{"compound": "added rhodium atom in borosilicate glass with B:Si = 4:15", "system": "charge +3, mean over cells' lowest sites", "method": "DFT-r2SCAN", "remark": "this method missed its lab check; the glass is a bond-switching model", "dNN of Rh [Å]": 2.05}
{"compound": "silicon", "space_group": "Fd-3m", "system": "substitutional Rh on the Si site at the core of a vacancy-type Frank partial, Burgers vector 1/3⟨111⟩, line along ⟨110⟩, fault plane (111), core structure: 5/7 ring, with every atom fourfold, one defect per 15.4 Å of line", "method": "DFT-r2SCAN", "nearest-neighbor distance of Rh in bulk, q = +1 [Å]": 2.33, "Lowdin charge of Rh, bulk defect in charge state +1 [e]": 0.17}
{"compound": "Rh interstitial in a-La2Si2O7", "system": "charge +1, mean over cells' lowest sites", "method": "DFT-r2SCAN", "remark": "this method missed its lab check; a learned potential made the glass", "dNN of Rh [Å]": 2.05}
{"compound": "an extra Rh atom in amorphous MgAl2O4", "system": "charge +1, mean over cells' lowest sites", "method": "DFT-r2SCAN", "remark": "this method missed its lab check; a learned potential made the glass", "dNN of Rh [Å]": 2.23}